compound	space group	system	functional	remark	result
N1 O1 Sb1	I2$_1$2$_1$2$_1$, orthorhombic	-	LDA	doubtful: it relaxed to a cell whose proportions differ from the given one's by over 8%	harmonic mean of the directional hole effective masses 2.404 m_e
Ti5VRhNi	Pmm2	-	GGA-PBEsol	-	volume 14.5 A^3/atom
RbK4CuAs2	R-3m	-	HSE	-	elastic stiffness coefficient c$_{33}$ 42.80 GPa; elastic stiffness coefficient c$_{44}$ 2.77 GPa; ν (Hill average) 0.324; longitudinal wave speed c$_L$ in a polycrystal 3.059 km/s; v$_t$ (polycrystal) 1.560 km/s; elastic-constant Debye temperature T$_D$ 164.0 K
Au1 Ba1 F1 Se1	P4/nmm, tetragonal	at the lattice parameters of BaAgSeF	GGA-PBEsol	-	electron band mass 0.20 m_e